Calculated properties

Formula & Space group & Case & Method & Remark & Result \\
\hline
In$_{3}$P$_{2}$Sb & P3m1, No. 156 & substitutional tin impurity at the antimony site (SnSb), 1 of 4 replaced & LDA & doubtful: it includes the strain energy of another functional's geometry & ΔE$_{sub}$ 0.50 eV \\
CuPt-ordered InAlP2 & R3m & (11-20) surface, 6.0 Å film & PBEsol & - & IP 5.49 eV \\